DFT results

Q: What does BEEF-vdW give for the (100) surface of Pd7CuP2 in I4/mmm (7.8 Å film) (remark: doubtful: it includes the strain energy of another functional's geometry)?
A: The surface energy σ is 1.14 J/m2.

Task: estimate the PBEsol+SOC result for a (001) film of PtCo2 (t ≈ 11 Å, outermost Co atoms replaced with Rh).
Answer: E_vac − EF 5.30 eV

Q: What does r²SCAN give for a (110)-oriented surface of Al3ZnNi4 in P4/mmm, no. 123 (10.1 Å thick film)?
A: The DOS near EF (about ±0.2 eV) is 0.549 states/eV per atom.

Q: What does r²SCAN give for a Nb_Ta center (next to 3 S and 3 Se) in ordered HfTaS0.5Se3.5 in P3m1, no. 156 (sublattice concentration 1/6) (remark: doubtful: it includes the strain energy of another functional's geometry)?
A: The substitution energy E_sub is -0.15 eV.

Task: estimate the PBEsol+SOC result for CrRu2 in Pnma.
Answer: DOS near EF (about ±0.4 eV) 0.865 states/eV per atom

Q: What does HSE give for a (001) film of VNb2C2 (approximately 11 Å thick, indexed in the ordered unit cell, with Cr on the outermost V sites)?
A: The DOS near EF (about ±0.2 eV) is 0.324 states/eV per atom, the spin polarisation in the vicinity of the Fermi level is 15.42 % and the max. atomic spin moment ms is 2.709 μB.

Q: What does HSE give for the (110) surface of ZrCoNiSn in F-43m (11.0 Å film) (remark: doubtful: it includes the strain energy of another functional's geometry)?
A: The surface energy σ is 1.52 J/m2.

Task: estimate the HSE result for SrBa2Sb2 in P-3m1, no. 164.
Answer: calculated bandgap energy 0.79 eV

Task: estimate the PET-OMat-S+D3(BJ) (machine-learned potential) result for Mo2S3Te in P2/m.
Answer: V/N 19.0 Å³/atom

Q: What does WC give for a (010) film of Ni2Pt (thickness ≈ 11 Å)?
A: The DOS near EF (about ±0.2 eV) is 1.492 states/eV per atom, the spin polarisation in the vicinity of the Fermi level is -61.51 % and the max. atomic spin moment ms is 0.785 μB.

Task: estimate the OFR2 result for TaZr4Hf3N8 in R-3m, no. 166.
Answer: DOS near EF (about ±0.4 eV) 0.330 states/eV per atom

Task: estimate the r²SCAN result for the (001) surface of BaTiO3 in C2/c (5.9 Å film).
Answer: surface energy σ 0.59 J/m2

Task: estimate the r²SCAN result for a Ba_Cs center (next to 2 Br, 3 Cl and 1 H) in Cs4HCl2Br in P2/m, no. 10 (sublattice concentration 1/16).
Answer: substitution energy E_sub 0.79 eV

Task: estimate the GGA-PBEsol result for a neutral Sr vacancy in SrY3In4 in P4/mmm (32-atom cell).
Answer: DOS near EF (about ±0.4 eV) 0.635 states/eV per atom

Q: What does r²SCAN give for a (11-20)-oriented surface of CdPb2SeTe2 in P3m1, no. 156 (4.4 Å thick film)?
A: The electron affinity (EA) is 3.67 eV.

Task: estimate the GGA-PBEsol result for a v_Sb× center in a sheet of InSbSe3 (pure-element reservoirs, 20-atom supercell).
Answer: E_form 2.26 eV

Q: What does r²SCAN give for a Cd_Bi center in BiIn2LaTe4 in P2/m, no. 10 (sublattice concentration 1/4)?
A: The substitution energy E_sub is -0.14 eV.

Task: estimate the mTASK result for a neutral Ir vacancy in LiTaIrAl in F-43m (32-atom cell).
Answer: net spin magnetic moment per cell 1 μB and max. atomic spin moment ms 0.148 μB

Task: estimate the rev-vdW-DF2 result for a (11-20)-oriented surface of Cu4Ag2Pt in R3m, no. 160 (5.4 Å thick film).
Answer: DOS near EF (about ±0.2 eV) 0.393 states/eV per atom

Task: estimate the r²SCAN result for Mo substituting for W in Ti3WAl2 in P4/mmm (1 in 4).
Answer: DOS near EF (about ±0.4 eV) 0.651 states/eV per atom

Task: estimate the HSE result for a Bi_Zr center in PbZrSr2O6 in P21/c, no. 14 (sublattice concentration 1/4) (remark: doubtful: the cell isn't fully relaxed).
Answer: substitution energy E_sub 8.72 eV

Task: estimate the HISS result for a (100)-oriented surface of Ag2YbSi2 in I4/mmm, no. 139 (8.3 Å thick film) (remark: doubtful).
Answer: DOS near EF (about ±0.2 eV) 0.281 states/eV per atom

Q: What does PBEsol+DMFT give for Ni7Mn in Fm-3m, no. 225?
A: The maximum PM-phase persistent d-shell moment is 3.570 μB and the max. d-shell μ_inst is 3.718 μB.

Task: estimate the r²SCAN+SOC result for AgPdZrMg in F-43m, no. 216.
Answer: V/N 18.1 Å³/atom